When Cs2Li4PSb (Pmm2) is calculated with PBEsol+D3(BJ)+SOC, the bulk modulus is 22 GPa.

We ran SevenNet-0 (machine-learned potential) on W3SiGe5 (C2) and found that its max. Γ phonon freq. (computed cell) is 280.7 1/cm and its formation energy referenced to the P6222 phases of WSi2 and WGe2 is -1.712 meV atom⁻¹.

We ran PET-OMAD-S (machine-learned potential) on Cd2Zn4Se3Te3 (P3m1) and found that its elastic stiffness constant C44 is 14.18 GPa, its VRH Poisson's ratio is 0.339, its longitudinal wave speed c_L in a polycrystal is 3.624 km s⁻¹, its polycrystalline transverse sound velocity is 1.788 km s⁻¹ and its elastic Debye temperature θ_D is 199.0 K.

We ran SCAN+rVV10 on TeS (P6_3mc) and found that its density of states within about 0.2 eV of the Fermi energy is 0.358 states/eV per atom, its avg. Fermi velocity v_F is 2.736 10⁵ m/s and its total-energy difference E − E_P1 is 442.9 meV atom⁻¹.

We ran WC on ZrCuAg2 (I-4m2) (remark: doubtful: it includes the strain energy of another functional's geometry) and found that its E_f is -0.03 eV/atom.

We ran r²SCAN+D3(BJ) on AgAlSe2O8 (C2/m) (remark: doubtful: it includes the strain energy of another functional's geometry) and found that its E_f is -1.18 eV/atom.

When MgPb2I6 (C2/m) is calculated with HSE06+D3(BJ) (remark: without LO-TO splitting), the top zone-centre optical mode is 213 1/cm.

When FrLuS2 (P63/mmc) is calculated with r2SCAN, the a-axis length is 4.019 Å, the c is 16.35 Å, the mass per unit volume is 6.712 g cm⁻³ and the average distance from each atom to its closest neighbor is 2.926 Å.

When KLi2LaP2 (P-3m1) is calculated with LDA, the m_e* is 0.94 m0.

We ran PBEsol on La3LuO6 (P3m1) and found that its ε_s is 24.5.

When CuAg (P6/mmm) is calculated with r2SCAN, the minimum optical phonon frequency ω_min at the Γ point (imaginary modes negative) is -59.91 1/cm.

When YHfInGa (F-43m) is calculated with PBEsol, the minimum optical phonon frequency ω_min at the Γ point (imaginary modes negative) is 108.8 1/cm.

When BeCN2 (I-42d) (under 3 GPa pressure) is calculated with PBEsol (remark: without LO-TO splitting), the top zone-centre optical mode is 2183 1/cm.

We ran PET-OMAD-S+D3(BJ) (machine-learned potential) on InGa2Al3As6 (P3m1) (+4.5% biaxial strain in the (0001) plane) (remark: without LO-TO splitting) and found that its top zone-centre optical mode is 357 1/cm.

When β-BeO (under uniaxial strain of +1% in the [001] direction, other dimensions fixed) is calculated with r2SCAN, the strain energy is 0.906 meV atom⁻¹ and the axial stress under uniaxial loading (tensile positive) is 4.668 GPa.

When LiTaN2 (I-42d) is calculated with r2SCAN, the m_e* is 0.51 m0.

We ran r2SCAN on CdPbSeTe (P3m1) and found that its atomic volume is 36.9 Å³ per atom.

When KLiPtF6 (P312) is calculated with PBEsol (remark: without LO-TO splitting), the top zone-centre optical mode is 583 1/cm.

When Li4Mg2ZnCdAs4 (I-42m) is calculated with MACE-MPA-0 (machine-learned potential), the polycrystalline transverse sound velocity is 2.833 km s⁻¹ and the elastic Debye temperature θ_D is 346.8 K.

We ran r2SCAN on Sc2ZnAl (P4/mmm) ((110) biaxial strain, ε = +3%) and found that its atomic volume is 19.8 Å³ per atom.

When CdZn3S4 (P-4m2) is calculated with r2SCAN, the ε_s is 8.8.

When BaCu2BP (I4mm) is calculated with HSE06, the density of states within about 0.2 eV of the Fermi energy is 0.323 states/eV per atom.

We ran r2SCAN on Sr4O3 (P-43m) and found that its atomic volume is 26.4 Å³ per atom.

When ZrMoZn6 (P4/mmm) is calculated with PBEsol (remark: without LO-TO splitting), the top zone-centre optical mode is 228 1/cm.

When SrPdAl3 (Fmm2) is calculated with LDA (VWN), the density of states within about 0.4 eV of the Fermi energy is 0.468 states/eV per atom.

When La3SbTe2 (Immm) is calculated with PBEsol, the minimum optical phonon frequency ω_min at the Γ point (imaginary modes negative) is 51.77 1/cm.

We ran HSE06 on SrBiAsO6 (P312) (+2.4% biaxial strain in the (0001) plane, other dimensions held) (remark: without LO-TO splitting) and found that its top zone-centre optical mode is 659 1/cm.

We ran LDA on Mg3BeSe4 (P-43m) and found that its harmonic average of the effective mass of holes over crystal directions is 0.510 m0, its G_VRH is 20.95 GPa, its isotropic Young's modulus in the Voigt–Reuss–Hill (VRH) scheme is 56.09 GPa, its max. Γ phonon freq. (computed cell) is 452.8 1/cm, its formation energy referenced to the F-43m phases of MgSe and BeSe is 42.86 meV atom⁻¹ and its VRH Poisson's ratio is 0.339.

When Nb2In (I4/mmm) is calculated with PBEsol, the density of states within about 0.2 eV of the Fermi energy is 0.885 states/eV per atom, the avg. Fermi velocity v_F is 3.279 10⁵ m/s, the G_VRH is 67.23 GPa, the isotropic Young's modulus in the Voigt–Reuss–Hill (VRH) scheme is 174.7 GPa, the elastic stiffness constant C11 is 213.4 GPa and the elastic stiffness constant C12 is 147.2 GPa.

When B19 MoRh is calculated with HSE06 (remark: without LO-TO splitting), the top zone-centre optical mode is 226 1/cm.

When AlIn3AsSb3 (Cm) is calculated with PBEsol, the E_f is -0.12 eV/atom.

When TaW2N3 (P4/mmm) is calculated with WC, the elastic stiffness constant C33 is 776.0 GPa, the elastic stiffness constant C44 is 170.0 GPa, the VRH Poisson's ratio is 0.248, the longitudinal wave speed c_L in a polycrystal is 6.765 km s⁻¹, the polycrystalline transverse sound velocity is 3.917 km s⁻¹ and the elastic Debye temperature θ_D is 568.6 K.